Calculated properties

HfZr2S2Se4 in Cm, monoclinic was studied in r2SCAN (remark: doubtful: it includes the strain energy of another functional's geometry), where its ΔHf equals -1.66 eV per atom. Hf8Ni4As3P in Cm, monoclinic was studied in MACE-MPA-0 (machine-learned potential), where its ΔHf equals -0.85 eV per atom. Ti6In2O in Fm-3m, cubic was studied in r²SCAN+rVV10, where its ΔHf equals -0.85 eV per atom. Within PBEsol, TiTaNb3C4 in Cm, monoclinic is found to have a ΔHf of -0.73 eV per atom. Within r²SCAN+SOC, Fr6Rb2Cu5Ag3 in Fmmm (remark: doubtful: it includes the strain energy of another functional's geometry) is found to have a ΔHf of 0.42 eV per atom. BeCuGaSe3 in Cm, monoclinic was studied in PBEsol, where its ΔHf equals -0.55 eV per atom. Within PET-OMat-S (machine-learned potential), LaNi2GeSb in P4/nmm is found to have a ΔHf of -0.73 eV per atom. Within SevenNet-0 (machine-learned potential), GdLuTi4Ir4 in Cmmm (remark: doubtful: it relaxed to a cell whose proportions differ from the given one's by over 8%) is found to have a ΔHf of -0.90 eV per atom. TaMoB in Cmcm, orthorhombic was studied in SevenNet-0 (machine-learned potential), where its ΔHf equals -0.62 eV per atom. Within PET-OMat-S (machine-learned potential), MnFe2Ni2 in R-3m, rhombohedral is found to have a ΔHf of 0.08 eV per atom. Within HSE06, Y7LuC3N in R3m, rhombohedral is found to have a ΔHf of -0.63 eV per atom. NbNi4 in Imma, orthorhombic was studied in MACE-MPA-0 (machine-learned potential), where its ΔHf equals -0.18 eV per atom. LaYAl2 in P4/mmm was studied in MS1 (remark: doubtful: it includes the strain energy of another functional's geometry), where its ΔHf equals -0.41 eV per atom. MgCu4Bi in F-43m, cubic was studied in PET-OMAD-S (machine-learned potential), where its ΔHf equals -0.04 eV per atom. Na4TaNb3Se6Te2 in Cm, monoclinic was studied in PBEsol, where its ΔHf equals -0.91 eV per atom. Within OFR2, Ta3WMo2 in P4/mmm, tetragonal (remark: doubtful: it includes the strain energy of another functional's geometry) is found to have a ΔHf of -0.16 eV per atom. Within r2SCAN, Ni12Sn3Sb in P4/mmm, tetragonal is found to have a ΔHf of -0.13 eV per atom. ZrTa2N4 in Cmcm, orthorhombic was studied in vdW-DF3-opt2, where its ΔHf equals -1.46 eV per atom. SbGaTe3 in P21/m was studied in r2SCAN (remark: doubtful: it includes the strain energy of another functional's geometry), where its ΔHf equals -0.22 eV per atom. Within HSE06, HfZrIn2N4 in Imma, orthorhombic (remark: doubtful: it includes the strain energy of another functional's geometry) is found to have a ΔHf of -0.69 eV per atom. Within PET-OMAD-S (machine-learned potential), Ti4N in Cmmm, orthorhombic is found to have a ΔHf of -0.84 eV per atom. Within HSE06, YRu2BP in Cmcm, orthorhombic (remark: doubtful: it includes the strain energy of another functional's geometry) is found to have a ΔHf of -0.87 eV per atom. SrGaP in Pnma, orthorhombic was studied in PBEsol+D3 (remark: doubtful: it includes the strain energy of another functional's geometry), where its ΔHf equals -0.93 eV per atom. Within r2SCAN, CaLa3InSnGe4 in Pm is found to have a ΔHf of -0.82 eV per atom. Within LDA, Na3Li3Zn2NiO6 in P31m, trigonal (remark: doubtful: it includes the strain energy of another functional's geometry) is found to have a ΔHf of -1.76 eV per atom. Within r²SCAN+D3(BJ), a 2D sheet of TaMoS2Se2 in P2/m, monoclinic (1 layer) is found to have a ΔHf of -0.89 eV per atom. Within r2SCAN, MnZnF4 in P21/c, monoclinic (remark: not the ground state) is found to have a ΔHf of -2.76 eV per atom. Within WC, BaAg4Sb2 in P42/mnm is found to have a ΔHf of -0.34 eV per atom. Within PBEsol, MoWIr2Rh6Ni6 in I-42m, tetragonal is found to have a ΔHf of -0.02 eV per atom. A 2D sheet of Nb3S4 in P-3m1, trigonal (1 layer) was studied in MACE-MPA-0 (machine-learned potential) (remark: doubtful: it includes the strain energy of another functional's geometry), where its ΔHf equals -1.05 eV per atom. Within r²SCAN-L, PtNiSi in P4/nmm (remark: doubtful: it includes the strain energy of another functional's geometry) is found to have a ΔHf of -0.57 eV per atom. IrNiSi in F-43m, cubic was studied in PBEsol, where its ΔHf equals -0.55 eV per atom.